Calculated properties

| formula | method | remark | k_hop per path along the easiest direction (T = 25 °C) [s⁻¹] | k_hop per path along the easiest direction (T = 100 °C) [s⁻¹] | k_hop per path along the easiest direction (T = 250 °C) [s⁻¹] | k_hop per path along the easiest direction (T = 400 °C) [s⁻¹] |
|---|---|---|---|---|---|---|
| Ni adatom on bare InP(110) | transition-state theory on PBEsol with r²SCAN+rVV10's prefactor | the same calculation in r2SCAN+rVV10 missed its lab check on barriers; the adatom is metastable, as it's lower once it enters or rearranges the surface; it lies within the top layers, so is no ordinary adatom | 1500 | 120000 | 1.7e+07 | 2.8e+08 |